{"formula": "In3Al2GaP3As3", "sg": "Cm", "xc": "RPBE", "hole mass (harmonic mean over directions) [m_e]": 0.159}